Calculated properties

free-standing (010) slab of polar orthorhombic (Pca21) HfO2 with 6 cation layers, polar c axis, -3% in-plane biaxial strain, unpassivated by one-shot HSE06 on r2SCAN+rVV10 orbitals and geometries (remark: not checked against measurements) → surface energy γ (mean of both faces, relative to the equally strained crystal) 1.90 J m-2, energy difference ΔE relative to the undeformed monoclinic (P21/c) bulk crystal 651.0 meV per cation, bulk energy difference ΔE (equally strained parent crystal minus unstrained monoclinic P21/c) 162.5 meV per cation
reaction of SiH3-NHSiH3 (H-rich nitride or polysilazane model cluster) with liquid water to break the Si–N bond, extra explicit H2O: 3, medium: pure water, mechanism: associative by ωB97M-V/C-PCM//B3LYP-D4 (remark: this method missed its lab check; the change with temperature is unreliable; ωB97M-V's Si-N barriers are far below those from measured etch rates) → log10 of the per-bond transition state theory rate in s⁻¹ at 80 °C in pure H2O -3.6, log10 of the per-bond transition state theory rate in s⁻¹ at 160 °C in pure H2O -2.0
Ti adatom on a free-standing 1H-MoTe2 monolayer with a V_Te2 column vacancy (top and bottom Te of the same column missing) by r2SCAN+rVV10 (remark: not checked against measurements; assumes that the spin changes freely; leaving the opening costs more) → energy barrier for passing through the monolayer from the landing site 0.94 eV
Si(100)-(2×1):OH,H (one pair per dimer, OH confined to one side of the dimer row), reaction O-H* + Ru(EtCp)2 → O-Ru(EtCp)* + EtCpH (Ru(EtCp)2 = bis(ethylcyclopentadienyl)ruthenium) at a full inhibitor layer of (dimethylamino)trimethylsilane (bound by SiMe3(NMe2) + H* → SiC3H9* + C2H7N; 3.4 per nm²), less one molecule per cell,, 1.18 nm² supercell by r2SCAN+rVV10 (remark: a spectator ligand has slipped on or left its metal; an unconfirmed saddle) → H–C distance of the forming or breaking bond in the activated complex 2.19 Å, Ru–O distance of the forming or breaking bond in the activated complex 2.18 Å, O–H distance of the forming or breaking bond in the activated complex 1.46 Å, shortest reacting Ru–C distance at the TS (of 5) 2.12 Å, rTS(Ru–C), longest of 5 reacting contacts 2.19 Å